First-principles data

- Mg4Te3S (space group Pmm2): DFT (r2SCAN) ε∞ (r2SCAN) 4.78
- Ca3Ge2P4 (space group P21/c, no. 14): DFT (r2SCAN) ε∞ (r2SCAN) 9.26
- YAG (Y3Al5O12) (space group Ia-3d): DFT (r2SCAN) ε∞ (r2SCAN) 3.40 [expt.: electronic permittivity = 3.5 (garnet)]
- CuHg2AlS4 (space group I-42m): DFT (r2SCAN) ε∞ (r2SCAN) 8.05
- BiI2LaO2 (space group P4mm, no. 99): DFT (r2SCAN) ε∞ (r2SCAN) 5.70
- LaMoO4 (space group P21/c, no. 14): DFT (r2SCAN) ε∞ (r2SCAN) 6.13
- GeO3Zn ilmenite: DFT (r2SCAN) ε∞ (r2SCAN) 4.01
- YBiO3 (space group R3c): DFT (r2SCAN) ε∞ (r2SCAN) 4.72
- Cu2In2S5Zn (space group C2221, no. 20): DFT (r2SCAN) ε∞ (r2SCAN) 7.82
- CK2O3 (space group P63/mmc, no. 194): DFT (r2SCAN) ε∞ (r2SCAN) 2.24
- CaZn2N2 (space group P-3m1): DFT (r2SCAN) ε∞ (r2SCAN) 6.97
- As3Ba3NbO (space group Pnma, no. 62): DFT (r2SCAN) ε∞ (r2SCAN) 6.92